Calculated properties

## scandium trialuminide (space group Pm-3m, #221), randomly placed Si atoms on Al sites, c = 2.9/100 per lattice site, or 4% relative to Al sites only
GGA-PBEsol results
typical nearest-neighbor distance d(Si–Si): 5.17 Å
typical nearest-neighbor distance from Si to Sc: 2.80 Å
typical nearest-neighbor distance from Si to Al: 2.87 Å
typical nearest-neighbor distance d(Sc–Sc): 4.06 Å
typical nearest-neighbor distance from Sc to Al: 2.86 Å
typical nearest-neighbor distance d(Al–Al): 2.86 Å